Q: What does AM05 give for TlLaF4 in P4/mmm?
A: The volume per atom is 18.4 Å3/atom.

Q: What does MS-PBEl give for Zr2W3N5 in P-6m2 (in the unit cell of Ti2W3N5)?
A: The computed band gap E_g is 0.00 eV.

Experimentally, Al0.5In0.5P (alloy, F-43m) has a smallest direct gap of 2.61 eV (film, 6e+17 carriers per cm³, p-type cladding layer in laser structure, photoreflectance).
Task: estimate the vdW-DF3-opt2 result for InAlP2 in Pmn2_1.
Answer: computed lowest direct band-gap energy E_dir 1.432 eV

Q: What does optB86b-vdW give for IrRhZnGa in F-43m (-1.5% biaxial strain in the (110) plane)?
A: The volume per atom is 13.4 Å3/atom.

Task: estimate the DFT (r2SCAN) result for Rb2TlInO4 in P2/m ((010) in-plane biaxial strain of +2%).
Answer: maximum first-shell bond length around indium 2.279 Å and strain perpendicular to the (010) plane -1.406 %

In experiments on MgSiO3 (enstatite, Pbca) at ambient pressure, the thermal conductivity is 4.47 W/(m K) (293 K) and the thermal conductivity is 4.34 W/(m K) (293 K).
Q: What does DFT (r2SCAN) give for MgSiO3 in R3c (at 1.5 GPa)?
A: The softest optical mode frequency at q = 0 (negative if unstable) is 289.7 1/cm, the Tr(κ_L)/3 at 300 K is 22.46 W/(m·K), the κ_L (⊥ c, 300 K) is 22.73 W/(m·K), the lattice thermal conductivity in the c direction at 300 K is 21.94 W/(m·K) and the average lattice thermal conductivity of the isotopically pure crystal at 300 K is 22.84 W/(m·K).

Task: estimate the DFT-PBEsol result for Zr3PtCu2Al3 in P-62m.
Answer: K_0 143 GPa

Q: What does rVV10 give for Hf2PtS4Te2 in Cm?
A: The volume per atom is 24.5 Å3/atom.

Task: estimate the r²SCAN+D3(BJ) result for ZrTiPtSe6 in P3m1.
Answer: D_calc 6.503 g cm⁻³, mean distance to the closest neighbouring atom 2.584 Å, cell parameter a 3.686 Å, c 17.53 Å and average Zr-site bond length (6 nearest neighbors) 2.670 Å

Task: estimate the DFT (r2SCAN) result for Cu3AsTe2Se2 in C2 (+2% uniaxial strain along [001]).
Answer: cell parameter a 12.75 Å, b 5.735 Å, c 5.894 Å, D_calc 5.877 g cm⁻³, mean distance to the closest neighbouring atom 2.440 Å and smallest first-neighbour distance of arsenic 2.501 Å

Task: estimate the PET-OMat-S (machine-learned potential) result for Nb3Al5As in C2.
Answer: volume per atom 16.7 Å3/atom

Task: estimate the BEEF-vdW result for Ti2Mo2C3N in Cmmm.
Answer: ΔE_f -0.57 eV per atom

Q: What does revTPSS give for Pb2FeNbO6 in Fm-3m (remark: not the ground state)?
A: The net magnetization is 0.50 μ_B/atom.

Q: What does DFT (r2SCAN) give for Lu4Cu4O4SSe3 in P4mm?
A: The directionally averaged hole effective mass (harmonic mean) is 0.628 m_e.

Q: What does DFT-PBEsol give for Ti2TaAu in Ama2?
A: The volume per atom is 16.4 Å3/atom.

Task: estimate the DFT (r2SCAN) result for Cr3Co6In2Ga in Immm.
Answer: density of states N(E) averaged over approximately E_F ± 0.4 eV 0.963 states/eV per atom, spin polarization ratio near the Fermi energy 29.97 %, maximum phonon frequency at Γ (simulation cell) 271.9 1/cm, maximum local spin moment 2.116 μB and formation energy referenced to the Fm-3m phases of CrCo2In and CrCo2Ga 8.120 meV per atom

Q: What does DFT (r2SCAN) give for Lu3SeS2 in P-3m1?
A: The D_calc is 9.158 g cm⁻³, the mean distance to the closest neighbouring atom is 2.689 Å, the cell parameter a is 3.851 Å, the c is 9.429 Å and the average Lu-site bond length (6 nearest neighbors) is 2.725 Å.

Q: What does r²SCAN-L give for Al2BAs2Sb in Imm2?
A: The directionally averaged hole effective mass (harmonic mean) is 0.237 m_e.

Q: What does DFT-PBEsol give for Cs2ZnCl2Br2 in I4/mmm?
A: The electron effective mass is 0.48 m_e.

Q: What does hybrid DFT (HSE06) give for Rb2SrSnPbSe4 in Cm (remark: doubtful: it includes the strain energy of another functional's geometry)?
A: The formation energy referenced to the C2/m phases of Rb2SrSn2Se4 and Rb2SrPb2Se4 is -0.213 meV per atom.

Task: estimate the r²SCAN+rVV10+SOC result for Ba3Ca2SnS6 in C2.
Answer: ΔE_f -2.12 eV per atom

Q: What does hybrid DFT (HSE06) give for PdZn5 in P-62m?
A: The K_0 is 102 GPa.

Task: estimate the DFT-PBEsol result for Y2PdSn3 in Cm.
Answer: room-temperature resistivity 84.0 uOhm cm

Task: estimate the DFT (r2SCAN) result for Ga2Al3PSb4 in R3m (+4.5% [0001]/[11-20] shear strain).
Answer: softest optical mode frequency at q = 0 (negative if unstable) 37.72 1/cm

Q: What does DFT-PBEsol give for KAgC2 in P4/mmm ((110) in-plane biaxial strain of -1.5%)?
A: The energy relative to the unstrained structure is 6.237 meV per atom and the mean in-plane stress σ_∥ (positive = tensile) is -2.958 GPa.

Task: estimate the GAM result for CsBe4P3 in P4/mmm (uniaxial [100] strain of +2%, laterally clamped).
Answer: energy relative to the unstrained structure 2.985 meV per atom and uniaxial stress (tension positive) 2.853 GPa

Q: What does PBEsol+D3 give for CsSnCl2Br in Cm?
A: The ΔE_f is -1.80 eV per atom.

Q: What does DFT-PBEsol give for Cu2CdSnSe3Te in Cm ((010) in-plane biaxial strain of -1.5%)?
A: The softest optical mode frequency at q = 0 (negative if unstable) is 41.12 1/cm.

Task: estimate the r²SCAN+SOC result for Ba2PdGe in Amm2.
Answer: ΔE_f -0.65 eV per atom

Q: What does hybrid DFT (HSE06) give for Ta2NbRu in Fm-3m?
A: The computed band gap E_g is 0.00 eV.

Task: estimate the DFT (r2SCAN) result for PdAl2 in Fm-3m ((001) in-plane biaxial strain of +2.4%).
Answer: volume per atom 17.5 Å3/atom

Q: What does r²SCAN+rVV10 give for Sr3CuAg2As3 in R32 ((10-10) in-plane biaxial strain of -3%)?
A: The density of states N(E) averaged over approximately E_F ± 0.2 eV is 0.127 states/eV per atom, the energy relative to the unstrained structure is 17.38 meV per atom and the mean in-plane stress σ_∥ (positive = tensile) is -4.097 GPa.